Calculated properties

SiGe (space group Pmm2), +0.8% biaxial strain in the (001) plane by Tersoff (force field) -> energy relative to the unstrained structure 1.271 meV per atom, half-trace of the in-plane stress tensor (compression negative) 1.188 GPa
HfZrNb2O8 (space group Pm) by r2SCAN+rVV10 (remark: doubtful) -> D(E) averaged from about 0.4 eV below to about 0.4 eV above EF 0.438 states/eV per atom